First-principles data

| compound | space group | functional | bulk modulus B0 [GPa] |
|---|---|---|---|
| In2AlGaP2As2 | No. 42 | DFT-PBEsol | 69 |